{"compound": "IrCu", "space_group": "Fd-3m", "system": "(111) surface", "method": "r2SCAN", "H₂O adsorption energy (r2SCAN) [eV]": -0.62}
{"compound": "yttrium protactinium oxide YPaO₄", "space_group": "C2/m, monoclinic", "system": "(001) slab", "method": "r2SCAN", "H₂O adsorption energy (r2SCAN) [eV]": -0.65}
{"compound": "Ir4Ge3B", "space_group": "Pm", "system": "slab: large", "method": "r2SCAN", "H₂O adsorption energy (r2SCAN) [eV]": -0.56, "NH₃ adsorption energy (r2SCAN) [eV]": -1.25}
{"compound": "Cu6PtO8", "space_group": "C2/m", "system": "(101) surface, slab: large", "method": "r2SCAN", "H₂O adsorption energy (r2SCAN) [eV]": -1.29, "NH₃ adsorption energy (r2SCAN) [eV]": -2.03, "ΔE_ad(H₂O) − ΔE_ad(NH₃) from DFT with r²SCAN [eV]": 0.74}
{"compound": "rhodium platinum germanide RhPtGe", "space_group": "F4̄3m, cubic", "system": "(111) slab, slab: large", "method": "r2SCAN", "H₂O adsorption energy (r2SCAN) [eV]": -0.41, "NH₃ adsorption energy (r2SCAN) [eV]": -0.72, "ΔE_ad(H₂O) − ΔE_ad(NH₃) from DFT with r²SCAN [eV]": 0.31}
{"compound": "Ni4GeO6", "space_group": "Pmma", "system": "(001) surface", "method": "r2SCAN", "H₂O adsorption energy (r2SCAN) [eV]": -0.79}
{"compound": "Ni₁₃Ir₈Si₂B₆(100) surface", "space_group": "Fm3̄m, cubic", "system": "slab: large", "method": "r2SCAN", "H₂O adsorption energy (r2SCAN) [eV]": -0.63, "NH₃ adsorption energy (r2SCAN) [eV]": -1.24, "ΔE_ad(H₂O) − ΔE_ad(NH₃) from DFT with r²SCAN [eV]": 0.61}
{"compound": "Mg₂Co₅SiB₂", "space_group": "P4/mbm, tetragonal", "method": "r2SCAN", "remark": "−1.12 eV on another face", "H₂O adsorption energy (r2SCAN) [eV]": -0.87}
{"compound": "NiPt intermetallic", "space_group": "R3̄m, rhombohedral", "system": "(0001) slab, slab: large", "method": "r2SCAN", "H₂O adsorption energy (r2SCAN) [eV]": -0.24, "NH₃ adsorption energy (r2SCAN) [eV]": -0.50, "ΔE_ad(H₂O) − ΔE_ad(NH₃) from DFT with r²SCAN [eV]": 0.26}
{"compound": "WMo₂ intermetallic", "space_group": "I4/mmm, tetragonal", "system": "slab: large", "method": "r2SCAN", "H₂O adsorption energy (r2SCAN) [eV]": -0.65, "NH₃ adsorption energy (r2SCAN) [eV]": -1.02, "ΔE_ad(H₂O) − ΔE_ad(NH₃) from DFT with r²SCAN [eV]": 0.37}
{"compound": "ordered W₀.₅Mo₀.₅B₄(0001) surface", "space_group": "P6̄m2, hexagonal", "system": "slab: large", "method": "r2SCAN", "H₂O adsorption energy (r2SCAN) [eV]": -1.54}
{"compound": "Cu₃Al intermetallic", "space_group": "I4/mmm, tetragonal", "system": "(112) slab, slab: large", "method": "r2SCAN", "H₂O adsorption energy (r2SCAN) [eV]": -0.41}